PBEsol predicts that CsLiTiF6 (P312) has a calculated band gap of 5.0 eV.